First-principles data

Zn<sub>2</sub>Cd<sub>4</sub>SSe<sub>5</sub> in P3m1 (ε<sub>biax</sub> = -0.5% in the (0001) plane) was studied in r²SCAN, where its hole mass (harmonic mean over directions) equals 0.352 m_e, its energy relative to the unstrained cell equals 0.529 meV/atom and its mean in-plane stress, positive in tension equals -0.479 GPa.

tantalum nitride in P-6m2 (lattice parameters set to VN values) was studied in LDA+SOC, where its density of states within about 0.2 eV of the Fermi level equals 0.094 states/eV per atom.

A 2D form of Al<sub>6</sub>TeSe<sub>3</sub>S<sub>2</sub> (lattice parameters set to Ga<sub>6</sub>TeSe<sub>3</sub>S<sub>2</sub> values) was studied in r²SCAN, where its calculated smallest direct gap equals 2.309 eV.

orthorhombic nickel monosilicide in Pnma (ε<sub>biax</sub> = +3% in the (001) plane) was studied in r²SCAN (remark: doubtful), where its energy relative to the unstrained cell equals 21.19 meV/atom.

Within DFT-LDA, magnesium tin oxide (Mg<sub>2</sub>SnO<sub>3</sub>) in P-3m1 is found to have an electron effective mass of 0.49 m_e.

ZnWF6 in R-3 was studied in GGA-PBE, where its density of states within about 0.2 eV of the Fermi level equals 1.624 states/eV per atom.

A 2D form of vanadium(III) oxychloride (biaxial strain ε<sub>∥</sub> = +2.4%) was studied in GGA-PBEsol, where its magnetic moment equals 0.67 μB/atom.

Si2GeN4 in P21/m (+2% uniaxial strain along [100]) was studied in PET-OMat-S (machine-learned potential), where its energy relative to the unstrained cell equals 3.550 meV/atom and its uniaxial stress, positive in tension equals 5.139 GPa.